With r2SCAN+SOC, we obtain for the (101) facet of CuGe2Hf (P4/nmm) (6.9 Å thick) an E_vac − EF of 5.0 eV.
Calculations on the (010) facet of As3Ga2In3P2 (Cm) (4.1 Å thick) with HISS (remark: doubtful: it includes the strain energy of another functional's geometry) yield an E_surf of 0.5 J/m2.
With WC, we obtain for CoRu5Ta2 (P4/mmm) (remark: doubtful: it includes the strain energy of another functional's geometry) a formation energy of -0.2 eV atom⁻¹.
Calculations on Nb substituting for Zr (site 1 of 2) in Zr2TiSiO8 (Cmm2) (1 in 8) with HSEsol yield a calculated widest gap in the density of states around EF of 1.925 eV, a calculated HOMO-LUMO energy gap ΔEHL of 1.925 eV, a total spin magnetic moment of the cell of 1 μB and a maximum local spin moment of 0.507 μB.
With vdW-DF3-opt1, we obtain for a slab cut parallel to the (010) plane of O5Sr2Zn3 (around 8 Å in thickness, indices relative to the ordered structure's axes) a valence band maximum below the vacuum level of 4.7 eV.
With PET-MAD-S 1.6 (machine-learned potential), we obtain for Al4Ga2LaPt (P4/mmm) a V/N of 19 Å3/atom.
As measured, undoped CdSnP2 (chalcopyrite, I-42d) has a band gap of 1.15 eV. With hybrid DFT (HSE06), we obtain for Ni substituting for Cd in chalcopyrite CdSnP2 (I-42d) (25% Ni) a calculated widest gap in the density of states around EF of 0.340 eV and a calculated HOMO-LUMO energy gap ΔEHL of 0.000 eV.
With r2SCAN+rVV10, we obtain for CdCoMnSi (P4mm) a mean density of states in a window of roughly ±0.2 eV centred on EF of 0.361 states/eV per atom, an avg. Fermi velocity vF of 4.557 10⁵ m/s, a spin polarization P close to the Fermi level of -15.53 % and a maximum local spin moment of 3.011 μB.